Calculated properties

Cu(hfac)2 adsorbed on Al/Cu-terminated θ-CuAl2(101), hfac: hexafluoroacetylacetonate
functional: detailed balance with unit sticking on r2SCAN+rVV10//rev-vdW-DF2
remark: the same calculation in rev-vdW-DF2 missed its lab check on binding energies; a bond is so stretched that an adsorbate may be little more than its pieces; some starts fell apart, so it may be short-lived
log10 of the desorption rate constant in s⁻¹ (200 °C): -25.1
log10 of the desorption rate constant in s⁻¹ (300 °C): -17.6
log10 of the desorption rate constant in s⁻¹ (400 °C): -12.3

ring fragment cyclo[CH2CH2CH2CHCH] adsorbed on the Al-terminated Ni2Al3(10-11) facet
functional: detailed balance with unit sticking on r2SCAN+rVV10//rev-vdW-DF2
remark: the same calculation in rev-vdW-DF2 missed its lab check on binding energies
log10 of the desorption rate constant in s⁻¹ (200 °C): -0.2
log10 of the desorption rate constant in s⁻¹ (300 °C): 2.9
log10 of the desorption rate constant in s⁻¹ (400 °C): 5.1

Ir(EtCp)(chd) adsorbed on Ir(100), chd: 1,3-cyclohexadiene
functional: detailed balance with unit sticking on optB88-vdW//rev-vdW-DF2
remark: the same calculation in rev-vdW-DF2 missed its lab check on binding energies; an adsorbed state has a lower form, perhaps behind a barrier
log10 of the desorption rate constant in s⁻¹ (200 °C): 0.1
log10 of the desorption rate constant in s⁻¹ (300 °C): 3.1
log10 of the desorption rate constant in s⁻¹ (400 °C): 5.2

C6H6 on Rh(100)
functional: detailed balance with unit sticking on RPBE//rev-vdW-DF2
remark: the same calculation in rev-vdW-DF2 missed its lab check on binding energies
log10 of the desorption rate constant in s⁻¹ (200 °C): 4.2
log10 of the desorption rate constant in s⁻¹ (300 °C): 6.4
log10 of the desorption rate constant in s⁻¹ (400 °C): 7.9